DFT results

Compound; Symmetry; Case; Functional; Calculated direct gap Eg,dir [eV]; expt.
CuAlTi2O6; R3; -3% uniaxial strain along [1-100]; DFT-HSE06; 2.169; -
Zn2TeSe; P-4m2; +1% biaxial strain in the (100) plane; HSE06@PBE; 1.576; unstrained ZnSe0.5Te0.5 (alloy, F-43m): band gap = 2.12 eV
HZO; Pc; -; DFT-PBE; 3.894; -
PtH4; I41md; -; DFT-PBEsol; 2.771; -
CdBe4S5; R3m; -; PBE0; 3.607; -
CaGa2P2; P63/mmc; +1.6% biaxial strain in the (0001) plane; HSE06@PBE; 0.955; -
InAlN2; R-3m; -; DFT-PBEsol; 1.675; Al0.5In0.5N (alloy, wurtzite, P63mc): optical gap = 2.56 eV (film, sputtered on sapphire, degenerate n-type 10^20-10^21 cm-3, Burstein-Moss shifted)
Sn4S3Se5; Cm; -2% biaxial strain in the (100) plane; PBEsol+D3(BJ); 0.565; -